DFT results

* geikielite (MgTiO3) [R-3, #148]: hybrid DFT (HSE06) min[E_CB2(k) − E_CB1(k)] for k near the CBM (HSE06, up to 5 eV) 0.02 eV
* rhombohedral CaCN2 [R-3m, #166]: hybrid DFT (HSE06) min[E_CB2(k) − E_CB1(k)] for k near the CBM (HSE06, up to 5 eV) 2.70 eV
* Sc4C3 [I-43d]: hybrid DFT (HSE06) min[E_CB2(k) − E_CB1(k)] for k near the CBM (HSE06, up to 5 eV) 0.00 eV
* Ba3Hf2O7 [I4/mmm]: hybrid DFT (HSE06) min[E_CB2(k) − E_CB1(k)] for k near the CBM (HSE06, up to 5 eV) 0.03 eV